Calculated properties

Hf2ON2 (P21/c)
functional: r²SCAN
E$_{coh}$ with spin-orbit coupling: 7.26 eV/atom

Cu$_{2}$Bi$_{2}$CaO$_{4}$Se$_{2}$ (I4/mmm)
functional: r2SCAN+rVV10
maximum ρλ over the transport axes: 74.7 ×10⁻¹⁶ Ω m²

Al$_{2}$Sr$_{3}$Sb$_{4}$ (C2/m)
functional: r2SCAN+rVV10
mean net atomic charge of Sr from Bader analysis: 1.42 e
mean net atomic charge of Al from Bader analysis: 1.60 e
mean net atomic charge of Sb from Bader analysis: -1.86 e

ZrHf$_{2}$Ca$_{3}$P$_{6}$ (C2/m)
functional: r²SCAN
Zr quadrupolar coupling constant C$_{Q}$ (absolute value): 7.16 MHz
highest-frequency Zr NQR line: 2.15 MHz